First-principles data

1. Si(100)-(2×1), with one OH and one H on each dimer, and every OH on the same side of the row, band of the C-H stretch of CH2 bonded to C and N (the higher in wavenumber of 2 such; one mode per cell) at the reacting site after the step O-H* + Hf(NEtMe)4 → O-Hf(NEtMe)3* + HNEtMe, 1.2 nm² cell: rev-vdW-DF2 (remark: not checked against measurements; the product may have lower forms) infrared intensity (per cell, field normal to the surface) 0.3 km/mol
2. SiO2 (amorphous, surface OH: 4.1 nm⁻²), band of the rock of CH3 bonded to Si (the highest in wavenumber of 3 such; 3 modes per cell) at the reacting site after the step O-H* + SiMe3(OEt) → O-SiMe3* + EtOH, 1.5 nm² surface cell: rev-vdW-DF2 (remark: not checked against measurements; one small patch, and a learned potential made the glass; the product may have lower forms) infrared intensity (per cell, field normal to the surface) 75 km/mol
3. otherwise H-covered Ge(110), band of the bend of GeH bonded to four Ge (2 modes per cell) at the reacting site after the step GeH3* → GeH* + H2(g) (at two bonded surface atoms (Ge-GeH3 and Ge-H)), 1.4 nm² cell: rev-vdW-DF2 (remark: not checked against measurements; the product may have lower forms) infrared intensity (per cell, field normal to the surface) 1.4 km/mol
4. hydroxylated monoclinic HfO2(-111), with 2.3 terminal OH and 2.3 bridging OH per nm², band of the umbrella of CH3 bonded to Si (2 modes per cell) at the reacting site after the step O-H* + SiMe2(NMe2)2 → O-SiMe2(NMe2)* + HNMe2, 1.3 nm² cell: rev-vdW-DF2 (remark: not checked against measurements; the product may have lower forms) infrared intensity (per cell, field normal to the surface) 28 km/mol